DFT results

crystal	symmetry	system	method	remark	result	experiment
tetragonal Cu3VTe4 (copper vanadium telluride)	P-42m	-	r2SCAN+rVV10	-	G 16 GPa; elastic modulus (E) 40 GPa	-
monoclinic La5NSe4	C2/m	-	DFT-r2SCAN	-	ΔH_f -2.1 eV/atom	-
tetragonal Tl2SmSr	P4/mmm	-	BEEF-vdW	4f moments left out	net magnetization 0.0 Bohr magnetons per atom	-
cubic Sr8ON4	F-43m	-	r2SCAN+rVV10	-	cell volume per atom 25 Å^3/atom	-
tetragonal AlMnSi	P4/nmm	-	DFT-PBEsol	-	net magnetization 0.0 Bohr magnetons per atom	-
monoclinic BiLaBa2O6	P2_1/c	-	DFT-HSE06	-	computed min. direct gap 3.74 eV	BiLaBa2O6 (monoclinic double perovskite, C2/m): optical gap 1.77 eV (powder, diffuse reflectance)
LiCuZn2Ga2Si6S6	C2/m	-	r2SCAN+rVV10	-	area-weighted mean surface energy from the Wulff construction 0.61 J/m²; surface area fraction of the dominant form on the equilibrium crystal shape 60 %; equilibrium morphology flatness 2.85; elongation of the equilibrium morphology 1.11; Wadell sphericity of the Wulff polyhedron 0.74; formation energy ΔE_f for a 5 nm crystallite -0.479 eV/atom	-
CsGeOF	Pna21	-	DFT-HSE06	-	cell volume per atom 26 Å^3/atom	-
orthorhombic PrC12Br2	Immm	-	r2SCAN+rVV10	-	cell volume per atom 14 Å^3/atom	-
orthorhombic Ag5Os4Re5Hf12	Cmmm	-	DFT-r2SCAN	-	G 91 GPa; elastic modulus (E) 234 GPa	-
tetragonal Al3LaTe6(100)	I422	-	DFT-r2SCAN	-	surface energy per unit area 0.2 J/m²	-
rhombohedral ordered Ba0.75Sr2.25BiBr3(10-14)	R-3m	-	DFT-r2SCAN	-	surface energy per unit area 0.3 J/m²	-
monoclinic TiMnCa2O6	P2_1/c	-	DFT-r2SCAN	-	cell volume per atom 11 Å^3/atom	-
V3Fe3Si2	R32	-	DFT-r2SCAN	-	G 109 GPa; elastic modulus (E) 270 GPa	-
tetragonal Nb5Zr2Rb2O10	I4/mmm	-	DFT-r2SCAN	-	ΔH_f -2.5 eV/atom	-
CrB-type nickel monoboride	-	-	DFT-r2SCAN	-	net magnetization 0.0 Bohr magnetons per atom	-
monoclinic Hf5Y4N10	C2/m	He_i	DFT-r2SCAN	-	single-atom helium binding energy in the host -0.47 eV; partial atomic volume of a single added He atom 1.1 Å^3; net spin moment change of the simulation cell after inserting one helium atom 0.00 Bohr magnetons	-
L10 ZnPt(102)	P4/mmm	-	DFT-r2SCAN	-	surface energy per unit area 1.7 J/m²	-
tetragonal In2Sc4O	I4/mmm	-	DFT-r2SCAN	-	cell volume per atom 20 Å^3/atom	-
TiAl3-type Pd3Ta	-	-	r2SCAN with the RPA's correction	-	RPA-corrected average energy of a set of vacancies 2.01 eV	-
trigonal Bi4Sr3O9	P3	-	r2SCAN+rVV10	-	computed energy gap 2.3 eV	-
orthorhombic SnMgCs2	Cmcm	-	DFT-HSE06	-	computed energy gap 0.0 eV	-
clinopyroxene ZnSiO3	C2/c	-	r2SCAN+rVV10	-	ΔH_f -2.5 eV/atom	formation enthalpy -1262 kJ/mol (monoclinic, 298 K)
rhombohedral MoMg2CaO6	R3	-	DFT-r2SCAN	-	cell volume per atom 11 Å^3/atom	-